Ba2CuZrN3 in Cmcm / r2SCAN (remark: the magnetic order is undecided) / maximum on-site magnetic moment 0.05 μB / magnetisation μ0M 0.01 T / abs((N_↑ − N_↓)/(N_↑ + N_↓)) at EF 20 %
Na2NiCoO4 in Imma / r2SCAN (remark: the magnetic order is undecided) / maximum on-site magnetic moment 1.02 μB / magnetisation μ0M 0.16 T / ferromagnetic stabilization energy relative to the lowest competing magnetic order 4 meV per magnetic atom
Co2As2O7 in Cc / r2SCAN+U / maximum on-site magnetic moment 2.59 μB / magnetisation μ0M 0.26 T / ferromagnetic stabilization energy relative to the lowest competing magnetic order -12 meV per magnetic atom
Sc2IrO6 in P42/mnm / r2SCAN / maximum on-site magnetic moment 1.10 μB / magnetisation μ0M 0.00 T / ferromagnetic stabilization energy relative to the lowest competing magnetic order -67 meV per magnetic atom
Fe11O16 in R-3m / r2SCAN+U / maximum on-site magnetic moment 3.96 μB / magnetisation μ0M 0.55 T / abs((N_↑ − N_↓)/(N_↑ + N_↓)) at EF 100 % / ferromagnetic stabilization energy relative to the lowest competing magnetic order -230 meV per magnetic atom
BaCu4N2 in C2/m / r2SCAN / maximum on-site magnetic moment 0.21 μB / magnetisation μ0M 0.00 T / abs((N_↑ − N_↓)/(N_↑ + N_↓)) at EF 0.00 % / ferromagnetic stabilization energy relative to the lowest competing magnetic order -33 meV per magnetic atom
Co9S8 in Fm-3m / r2SCAN (remark: the magnetic order is undecided) / maximum on-site magnetic moment 0.29 μB / magnetisation μ0M 0.00 T / abs((N_↑ − N_↓)/(N_↑ + N_↓)) at EF 0.00 % / ferromagnetic stabilization energy relative to the lowest competing magnetic order -0.4 meV per magnetic atom
Th2Mn3Al in R-3m / r2SCAN / maximum on-site magnetic moment 3.82 μB / magnetisation μ0M 0.31 T / abs((N_↑ − N_↓)/(N_↑ + N_↓)) at EF 23 % / ferromagnetic stabilization energy relative to the lowest competing magnetic order -84 meV per magnetic atom
MnFeHfN3 in Cm / r2SCAN / maximum on-site magnetic moment 3.62 μB / magnetisation μ0M 0.00 T
TaMoO5 in C2/c / r2SCAN+U (remark: the magnetic order is undecided) / maximum on-site magnetic moment 0.54 μB / magnetisation μ0M 0.14 T / ferromagnetic stabilization energy relative to the lowest competing magnetic order 0.0 meV per magnetic atom
A-Gd2O3 / r2SCAN / maximum on-site magnetic moment 6.84 μB / magnetisation μ0M 0.00 T / ferromagnetic stabilization energy relative to the lowest competing magnetic order -5 meV per magnetic atom
HfNb3Fe3RuAl16 in P4mm / r2SCAN (remark: the magnetic order is undecided) / maximum on-site magnetic moment 2.37 μB / magnetisation μ0M 0.20 T / abs((N_↑ − N_↓)/(N_↑ + N_↓)) at EF 45 % / ferromagnetic stabilization energy relative to the lowest competing magnetic order 3.8 meV per magnetic atom
YZrIrO6 in Pca21 / r2SCAN / maximum on-site magnetic moment 0.56 μB / magnetisation μ0M 0.00 T / ferromagnetic stabilization energy relative to the lowest competing magnetic order -82.2 meV per magnetic atom
CrTiF8 in P-1 / r2SCAN+U+rVV10 (remark: the magnetic order is undecided) / maximum on-site magnetic moment 1.56 μB / magnetisation μ0M 0.06 T / ferromagnetic stabilization energy relative to the lowest competing magnetic order -2 meV per magnetic atom
CsFeTe2 in I-4m2 / r2SCAN+rVV10 / maximum on-site magnetic moment 3.43 μB / magnetisation μ0M 0.00 T / ferromagnetic stabilization energy relative to the lowest competing magnetic order -376 meV per magnetic atom
AlNbIrTe5 in C2/m / r2SCAN+rVV10 / maximum on-site magnetic moment 0.71 μB / magnetisation μ0M 0.00 T / abs((N_↑ − N_↓)/(N_↑ + N_↓)) at EF 0.00 % / ferromagnetic stabilization energy relative to the lowest competing magnetic order -9 meV per magnetic atom